Formula & Space group & System & Theory & Remark & Result & experimental value \\
\hline
InGa2Al2Sb5 & R3m & (11-20) surface, 4.5 Å film & LDA & - & calculated direct band gap 1.320 eV & - \\
(0 1 0) orthorhombic TaNbWC$_3$ surface & No. 44 & 4.4 Å film & RPBE & - & DOS within ~0.2 eV of E$_F$ 0.497 states/eV per atom & - \\
Al$_2$In$_3$GaTe$_2$Se$_4$ & - & 2D sheet & HSE06@PBE & doubtful & VBM depth below vacuum 5.85 eV & - \\
wurtzite boron nitride & - & neutral boron self-interstitial, 48-atom cell & PBE0@PBE & doubtful & calculated widest gap in the density of states around E$_F$ 2.505 eV & undoped BN (hexagonal, P63/mmc): band gap 6.4 eV (approximate) \\